Computed values

compound, space group, functional, RPA reaction energy for release of solid Y [eV per Y atom]
Y-Ir compound Y5Ir3, "P63/mcm, #193", the RPA on a reaction (on r²SCAN's orbitals), 0.28
Y-Ir-Cu compound Y2IrCu, "P21/m, #11", the RPA on a reaction (on r²SCAN's orbitals), 0.82